crystal	symmetry	case	method	lowest optical phonon at the zone centre (negative if imaginary) [cm⁻¹]
TiVGe	#139	-0.5% [100] uniaxial strain	MACE-MPA-0 (machine-learned potential)	128.0